Calculated properties

LDA predicts that orthorhombic CoIr$_2$W [Ama2] has a total magnetic moment per atom of 0.00 μB/atom. GGA-PBEsol predicts that orthorhombic CrVB$_2$ [Amm2] (with the lattice vectors of TiVB$_2$) has a density of electronic states g(E) within roughly 0.2 eV on either side of the Fermi level of 0.621 states/eV per atom and an average Fermi velocity of 3.099 10⁵ m/s. MACE-MPA-0 (machine-learned potential) predicts that monoclinic In$_3$Sc$_5$ [C2/m] (remark: doubtful) has an arithmetic mean of the Voigt and Reuss shear moduli of 34.22 GPa, an isotropic Young's modulus in the Voigt–Reuss–Hill (VRH) scheme of 86.96 GPa, a total-energy difference E − E_P4/mmm of -13.81 meV per atom, a Poisson's ratio (Hill) of 0.271, a longitudinal acoustic velocity (polycrystalline average) of 4.697 km s⁻¹ and a transverse acoustic velocity v$_T$ in polycrystalline form of 2.634 km s⁻¹. r²SCAN gives TaP [I41md] an average volume per atom of 15.8 Å^3/atom. r²SCAN predicts that monoclinic Ni$_4$La$_2$Sb$_2$CN [C2/m] (uniaxial ε_[010] = +1.5%, ε$_⊥$ = 0) has a density of electronic states g(E) within roughly 0.2 eV on either side of the Fermi level of 0.686 states/eV per atom, a strain energy E$_s$ of 2.126 meV per atom and a stress along the uniaxial loading direction (positive for tension) of 2.672 GPa. HSE gives La3CuSnSe7 [P63] (+2% biaxial strain in the (0001) plane, other dimensions held) a theoretical minimum direct energy gap of 2.407 eV. HSE gives VCoNiSi3 [R3m] (+0.75% uniaxial strain along [1-100]) a photon energy at which the absorption coefficient reaches 10 μm⁻¹ of 1.533 eV, a R(589 nm) of 52.87 %, a refractive index at a wavelength of 589 nm of 4.800, an extinction coefficient at 589 nm of 2.665, a refractive index at a wavelength of 193 nm of 1.982 and an extinction coefficient at 193 nm of 2.648. r²SCAN+D3(BJ)-ATM gives triclinic Pt$_2$Ta$_3$ZrGe$_4$ [P-1] (remark: doubtful: it includes the strain energy of another functional's geometry) a formation energy of -0.47 eV/atom. r²SCAN predicts that orthorhombic Al$_3$ScN$_4$ [Amm2] (Amm2-ordered) has a photon energy at which the absorption coefficient reaches 10 μm⁻¹ of 4.521 eV, a R(589 nm) of 15.56 %, a refractive index at a wavelength of 589 nm of 2.303, an extinction coefficient at 589 nm of 0.000, a refractive index at a wavelength of 193 nm of 2.332 and an extinction coefficient at 193 nm of 1.450. SCAN predicts that rhombohedral PbSnAlLiO$_6$ [R3] has an electron band mass of 0.32 m0. GFN1-xTB (tight binding) predicts that tetragonal CSi$_4$ [I4$_1$/amd] has an arithmetic mean of the Voigt and Reuss shear moduli of 60.55 GPa, an isotropic Young's modulus in the Voigt–Reuss–Hill (VRH) scheme of 155.3 GPa, a C11 of 209.1 GPa, a C12 of 65.34 GPa, a C13 of 87.44 GPa and a C33 of 175.1 GPa. GLLB-SC predicts that triclinic C$_8$H$_{26}$Al$_2$N$_4$ [P-1] (at 6 gigapascals) has an electron band mass of 1.43 m0. GGA-PBEsol predicts that tetragonal TiZr$_3$Ba$_4$O$_{12}$ [P4/mmm] has an average volume per atom of 14.1 Å^3/atom. r²SCAN predicts that MgCdZn2S4 [R3m] (+1.5% biaxial strain in the (0001) plane, other dimensions held) has a mean nearest-neighbor separation of 2.396 Å, a minimum first-shell distance around Zn of 2.341 Å and a d$_{max}$ from Zn to its first coordination shell of 2.416 Å. revTPSS predicts that KBiHf2O6 [R3] has a photon energy at which the absorption coefficient reaches 10 μm⁻¹ of 4.075 eV, a R(589 nm) of 15.86 %, a refractive index at a wavelength of 589 nm of 2.324, an extinction coefficient at 589 nm of 0.000, a refractive index at a wavelength of 193 nm of 2.367 and an extinction coefficient at 193 nm of 1.745. M06-SX predicts that monoclinic GaIn$_3$TeSe$_2$S [P2/m] has a theoretical bandgap of 1.33 eV. SevenNet-l3i5+D3(BJ) (machine-learned potential) gives rhombohedral Y$_2$SSe$_2$ [R3m] (with the lattice vectors of Bi$_2$SSe$_2$) a bulk elastic modulus of 31 GPa. GGA-PBEsol predicts that tetragonal Ac$_2$MgO$_4$ [I4/mmm] has an a-axis length of 3.933 Å, a unit-cell parameter c of 13.02 Å, a mass density of 8.944 g/cc and a mean nearest-neighbor separation of 2.195 Å. WC predicts that La [I4/mmm] has a density of electronic states g(E) within roughly 0.2 eV on either side of the Fermi level of 2.004 states/eV per atom and an average Fermi velocity of 3.998 10⁵ m/s. HSE predicts that tetragonal AlAg$_2$BaSe$_4$ [I-42m] has an average volume per atom of 26.1 Å^3/atom. r²SCAN+D3(BJ) gives trigonal SnHf$_2$Se$_6$ [P-31m] an arithmetic mean of the Voigt and Reuss shear moduli of 19.71 GPa, an isotropic Young's modulus in the Voigt–Reuss–Hill (VRH) scheme of 49.12 GPa, a C11 of 110.0 GPa, a C12 of 30.33 GPa and a C13 of 9.26 GPa. GGA-PBEsol gives orthorhombic ZrSi$_5$Ge$_6$ [C222] (remark: doubtful: the gap is so narrow that the bands may be crossed or inverted) a theoretical minimum direct energy gap of 0.174 eV. MS-PBEl predicts that Mg3P2O8 [Cmce] (on the lattice of Mg3V2O8) has a theoretical bandgap of 4.78 eV. PBEsol+DMFT gives tetragonal MoAg$_4$Te$_4$ [I-42m] a maximum long-time d-shell magnetic moment in the paramagnetic phase of 1.721 μ_B and a maximum instantaneous local moment of a d shell of 2.373 μ_B.